Compound  System  Functional  Remark  E(-1/-2) − E$_V$, with E$_V$ of amorphous InGa$_3$Zn$_2$O$_8$ [eV]  Trap depth below the conduction band of amorphous InGa$_3$Zn$_2$O$_8$, -1/-2 transition [eV]  E(-1/-2) − E$_V$, with E$_V$ of amorphous HfO$_2$ [eV]  Trap depth below the conduction band of amorphous HfO$_2$, -1/-2 transition [eV]
O_i point defect near the interface of a-HfO$_2$ on a-InGa$_3$Zn$_2$O$_8$  6.3 Å into the amorphous InGa3Zn2O8 from interface 1, bonded to 1 Ga + 1 O at charge +1, bonded to 1 Ga + 1 In + 2 Zn at charge -2  HSE06 hybrid DFT  one site in one model; a metastable level; includes a wider rearrangement of the stack; the defect moves or rebonds away from this site; not converged with the cell's size; its depth differs with its charge; this method missed its lab check  1.41  1.45  1.04  4.52